Calculated properties

Yb in place of Al at the 180° domain wall on (11-20) in wurtzite AlN, the armchair inversion boundary, charge 0, one defect per 107 Å² of wall by LDA on r2SCAN+rVV10 geometries (remark: not checked against measurements) => binding energy of the defect to the domain wall, positive for attraction 0.023 eV, absolute difference in defect energy between the two domains 0.000 eV
amorphous SiO2 with 4.1 OH per nm², carrying the product of O-H* + Ru(C6H6)(chd) → O-Ru(C6H6)(chd·H)*, reaction Ru(C6H6)(chd·H)* + H2 → RuH(C6H6)* + chd·H2, 1.45 nm² cell by optB88-vdW//r2SCAN+rVV10 (remark: not checked against measurements; one patch of a glass that a learned potential made; the precursor's own reaction is doubtful; the reference surface relaxed to a lower form; the slab has a lower form) => reaction energy from the separated reactants to the adsorbed products 0.41 eV, net reaction energy with reactants and products at infinite separation 1.07 eV, product desorption energy 0.67 eV
zinc-blende InP (F-43m), Re on In's site, neutral by PBEsol (remark: from a small supercell, whose images affect the defect strongly) => d_Re–P (4 nearest P) 2.30 angstrom, Re–P bond-stretching force constant (4 nearest P neighbours) 11.2 eV/Å²
adlayer of atomic Si on Si-terminated tetragonal WSi2(112), 1.24 nm² cell by optB88-vdW//rev-vdW-DF2 (remark: not checked against measurements; at best metastable in rev-vdW-DF2) => ΔEf per adsorbate at 19.3 nm^-2 vs. SiH4(g) and H2(g), mean 0.29 eV
Ta vacancy on Si-terminated C40 TaSi2(10-12), ideal cut, lowest-energy termination by RPBE (remark: not checked against measurements; uses lower magnetic states in which it wasn't relaxed; this ideal face wouldn't be stable in equilibrium) => ΔEf^eff vs. stoichiometric bulk at 300 °C 1.18 eV
bromine-doped 2H-MoSe2 (P63/mmc) at a doping level of 5.0×10²⁰ atoms/cm³ (1.56% Se-site substitution), bulk layered crystal, periodic array of neutral dopants, at the undoped r2SCAN+rVV10 lattice, no spin-orbit coupling by LAK on r2SCAN+rVV10 geometries (remark: not checked against measurements; the sampled k-points may miss some valleys) => EF − EC (undoped host with the same number of electrons in jellium) 0.109 eV
amorphous InGaZnO4, O atom (bonded to 1 In, 1 Ga and 1 Zn at 1.85 to 2.07 Å), defect-free, quenched sample 4 by r²SCAN (remark: such values missed their lab check; a learned potential made the glass) => electric quadrupole coupling constant C_Q of the O-17 nucleus -3.99 MHz, EFG asymmetry parameter η 0.88
amorphous HfO2 surface bearing 6.7 OH groups per nm², reaction O-H* + HfI4 → O-HfI3* + HI at a full inhibitor layer of trimethoxy(propyl)silane (bound by Si(nPr)(OMe)3 + H* → SiC5H13O2* + CH4O; 2.5 per nm²), 1.19 nm² cell, gas at 10 Pa by transition-state theory on ωB97M-V//r2SCAN+rVV10 (remark: not checked against measurements; an unconfirmed saddle; one patch of a glass that a learned potential made; with estimated vibrations) => Arrhenius activation energy for reaction from the adsorbed state (250 °C) 0.20 eV, common logarithm of the forward reaction rate coefficient (per second, from the adsorbed state) at 250 °C 10.3, log10 of the reverse rate constant in s⁻¹ at 250 °C 3.6, decadic logarithm of the reaction probability per incident molecule at 250 °C -2.2
a layer of atomic N on the Al-terminated RuAl(100) surface, 5.6 N atoms/nm² by RPBE on rescaled rev-vdW-DF2 geometries (remark: the same calculation in rev-vdW-DF2 missed its lab check on pure metals) => mean adsorption energy per N atom (N taken from gaseous NH3 minus 3/2 H2, negative if exothermic) 0.63 eV
α-Al2O3, N-for-O substitution, charge 0, spin 1/2, about C2 symmetry, nucleus: Al with 5 O at 1.86 to 2.00 Å and 1 N at 1.89 Å, 1.89 Å from the atom with the most spin, mean of 2 alike by DD-PBE0 on HSE06 geometries => e²qQ/h of ²⁷Al -5.80 MHz, ∫(ρ↑ − ρ↓) dV over the atom's Voronoi cell 0.003 electrons
MoO2* dissociation to MoO* + O* at the (111) surface of molybdenum by harmonic transition-state theory on optB88-vdW//rev-vdW-DF2 (remark: the same calculation in rev-vdW-DF2 missed its lab check on barriers) => base-10 logarithm of the forward reaction rate constant in s⁻¹ at 200 °C 1.4, base-10 logarithm of the forward reaction rate constant in s⁻¹ at 300 °C 3.5, base-10 logarithm of the forward reaction rate constant in s⁻¹ at 400 °C 4.9, log₁₀(k_−1/s⁻¹), reverse step, per site with θ = 1 for each reacting adsorbate, T = 300 °C 7.3
heavily doped GaAs (F-43m) with 3.7% substitution of As by Te ([Te] = 8.1×10²⁰ cm⁻³), periodic array of neutral dopants, at the undoped r2SCAN lattice, no spin-orbit coupling by TASK on r2SCAN geometries (remark: the same calculation in HSE06 missed its lab check) => calculated band gap change of the undoped host at the same electron concentration in a jellium background -0.015 eV
zinc-blende BN, As-for-N substitution, neutral, 1e20 defects/cm³ by r2SCAN + T-matrix and Boltzmann transport (remark: this method missed its lab check) => relative reduction in κph (300 K) 59 %, 1/κ_defective − 1/κ_pristine at 300 K 1.8 m K/kW
bare W(110), reaction Ru(EtCp)2 → Ru(EtCp)* + EtCp* (Ru(EtCp)2 = bis(ethylcyclopentadienyl)ruthenium) at a full inhibitor layer of trimethoxy(propyl)silane (bound by Si(nPr)(OMe)3 → SiC5H13O2* + CH2O* + ½ H2; 2.0 per nm²), 1.48 nm² cell, gas at 10 Pa by transition-state theory on r2SCAN+rVV10 (remark: not checked against measurements; a structure isn't fully relaxed; from a constrained structure, not a true saddle; includes a rearrangement of the surface; the inhibitors move aside, over an unknown barrier; with estimated vibrations) => log10 of the first-order pre-exponential factor for reaction of the adsorbed species in s⁻¹ at 250 °C 12.6, common logarithm of the forward reaction rate coefficient (per second, from the adsorbed state) at 250 °C -27.1
fluorinated (-111)-oriented slab of monoclinic HfO2 with 18.3 × 10¹⁴ fluorine atoms per cm², reaction Hf(acac)* + F* + Sn(acac)2(g) → Hf(acac)2* + SnF(acac)(g) at a top Hf atom (originally bonded to already come out onto the surface, 6.3 Å from its site, and has 6 F), in a rebuilt form of the surface, 1.31 nm² cell by ωB97M-V//r2SCAN+rVV10 (remark: not checked against measurements; the surface has many rebuilt forms, and lower ones may exist; the surface is metastable, as it has a lower form) => reaction energy ΔE for taking up the ligand -1.04 eV
gas-phase dissociation SnMe3(OPh) → SnMe2(OPh) + CH3 by ωB97M-V//ωB97X-D3(BJ) (remark: not checked against measurements) => 0 K bond dissociation energy 2.95 eV
layered hexagonal (held flat) Al0.67Sc0.33N with O on 6.25% of the anion sites and compensating vacancies on 2.08% of the cation sites, stress-free, one quasi-random Al31Sc16N45O3 cell by r2SCAN+rVV10 (remark: not checked against measurements) => a lattice parameter 3.427 angstrom, cell parameter c 4.281 angstrom
zinc-blende AlP, Be-for-Al substitution, charge -1, no free-carrier scattering, 1e20 defects/cm³, 300 K, relaxation-time approximation by HSE06 (partly with r2SCAN force constants) + T-matrix and Boltzmann transport (remark: the same calculation in r2SCAN missed its lab check on dopants that give free carriers; the defect's scattering is probably a little low) => cut-off frequency below which phonon modes account for 50% of the lattice heat conduction 2.7 THz, MFP at the 50% point of the phonon thermal conductivity accumulation function 300 nm
parallel bilayer of ZrSe2 midway between AbC AbC and AbC BcA stacking, sites lettered from the bottom, anions in capitals by rev-vdW-DF2 (remark: not checked against measurements; sensitive to the choice of valence shells) => E − E(AbC AbC) 35.55 meV per unit cell, perpendicular distance between facing atomic planes of neighbouring layers 3.150 angstrom
bare (111) face of copper, reaction Ta(NMe2)5 → Ta(NMe2)4* + NMe2* (Ta(NMe2)5 = pentakis(dimethylamido)tantalum) at a full inhibitor layer of butanethiol (bound by BuSH → C4H9S* + ½ H2; 6.1 per nm²), 1.48 nm² cell by rev-vdW-DF2//r2SCAN+rVV10 (remark: not checked against measurements; a higher saddle may lie on the way; a surface atom is drawn up, over an unknown barrier; from a constrained structure, not a true saddle) => ΔETS (vs. separated reactants) 2.67 eV, Ea from the adsorbed state 3.14 eV, transition-state energy difference between the inhibited and uninhibited surfaces (inhibited − uninhibited, each at its best site) 2.30 eV
aqueous conversion of [Hg(NO3)(H2O)5]⁺ (octahedral, singlet, ligand bound by 1 O) to [Hg(NO3)(H2O)4]⁺ (octahedral, singlet, ligand bound by 2 O), balanced by liquid water; ligand, in any protonation state: nitrate by PBE0-D3(BJ)/SMD//B3LYP-D4 with no outer waters (remark: not checked against measurements) => standard Gibbs free energy change at 25 °C -7.8 kJ/mol
AlN(10-10) (clean surface), surface Al atom (bonded to 3 N, and to C of the adsorbate; 0.2 Å above the adsorbate-free surface's top heavy atom) beside reacted SiHMe3 (split into C2H7Si (on Al and N) and CH3 (on Al)), coverage 1.08 per nm² by r2SCAN+rVV10 (remark: other products may be lower) => distance from Al to its nearest bonded N neighbour 1.90 angstrom, maximum Al–N bond length 1.98 angstrom, Al(surface)-C(adsorbate) bond distance 1.98 angstrom
the gas-phase dissociative ionization e⁻ + MgCl(OMe) → MgCl⁺ + OCH3 + 2 e⁻ by PBE0-D3(BJ)//ωB97X-D3(BJ) (remark: not checked against measurements) => thermodynamic energy threshold E_thr at 0 K 11.56 eV
gas-phase reaction AlF3(PMe3) → AlF3 + PMe3 by a collision-limit estimate on r2SCAN-D4//PBE0-D3(BJ) (remark: not checked against measurements) => log10 of an upper bound on the high-pressure rate constant in s⁻¹ at 200 °C 0.7, log10 of an upper bound on the high-pressure rate constant in s⁻¹ at 300 °C 3.7, log10 of an upper bound on the high-pressure rate constant in s⁻¹ at 400 °C 5.8
polar Pca2₁ Hf0.5Zr0.5O2 containing Y on 6.25% of cation sites together with compensating O-site vacancies on 1.56% of O sites, clamped to the polar phase's (111) plane at 0% biaxial strain, in its own lowest orientation, one quasi-random Hf15Zr15Y2O63 cell by LDA (remark: not checked against measurements) => shortest pseudocubic lattice parameter 5.015 angstrom, length of the middle pseudocubic axis 5.049 angstrom, longest edge of the pseudocubic cell 5.201 angstrom
[MoO3(H2SiO4)]²⁻(aq), tetrahedral, singlet, ligand bound by 1 O, protonated at O ×2; ligand, in any protonation state: silicate by ωB97M-V/SMD//B3LYP-D4 with no outer waters => Mo–O(ligand) Wiberg bond index 0.74, Wiberg bond order between Mo and the oxo ligand 1.47
gas-phase dissociation EtNH2 → CH3CHNH2 + H, parent molecule: ethylamine by B2GP-PLYP-D3(BJ)//ωB97X-D3(BJ) (remark: not checked against measurements) => 0 K bond dissociation energy 3.77 eV
In-Ga-Zn oxide (amorphous, 4:1:1 metal atomic ratio), O atom (bonded to 4 In; 3.56 Å from the defect) at an O vacancy holding one H (charge -1; as H on metal; the missing O was bonded to 3 In and 1 Zn; nearest metals Zn at 1.6 Å, In at 2.1 Å, In at 2.2 Å, In at 3.6 Å and In at 3.7 Å) by r²SCAN (remark: such values missed their lab check; a learned potential made the glass; it may ionize in a larger cell; metals trap two of the electrons, and in HSE06 such forms are almost never as stable as charge +1; includes a lasting rearrangement of the glass; the sign means little, as η is near 1) => electric quadrupole coupling constant C_Q of the O-17 nucleus -1.90 MHz, EFG asymmetry parameter η 0.92
AlBrCl2 adsorbed on the Al-terminated (110) surface of γ-TiAl by detailed balance with unit sticking on rev-vdW-DF2 (remark: this method missed its lab check on binding energies) => log₁₀ of the desorption rate coefficient in s⁻¹ at 200 °C -3.9, log₁₀ of the desorption rate coefficient in s⁻¹ at 300 °C -0.3, log₁₀ of the desorption rate coefficient in s⁻¹ at 400 °C 2.2
Nb2SnC MAX phase by r2SCAN + Boltzmann transport (remark: this method missed its lab check) => electrical resistivity due to phonon scattering at 373 K, current along a 18.6 μΩ cm, ρph along the c axis at 373 K 40.1 μΩ cm, directionally averaged electron-phonon resistivity at 373 K 22.7 μΩ cm
electron-attachment-induced CF2 loss from gas-phase C2F5 giving CF3⁻, parent molecule: pentafluoroethyl radical by ωB97M-V//ωB97X-D3(BJ) (remark: not checked against measurements) => thermodynamic energy threshold E_thr at 0 K 0.54 eV
indium zinc oxide (amorphous, 1 In per 3 Zn), O atom (bonded to 1 In and 3 Zn at 1.90 to 2.17 Å), defect-free, quenched sample 4 by r²SCAN (remark: such values missed their lab check; a learned potential made the glass) => electric quadrupole coupling constant C_Q of the O-17 nucleus -1.41 MHz, EFG asymmetry parameter η 0.86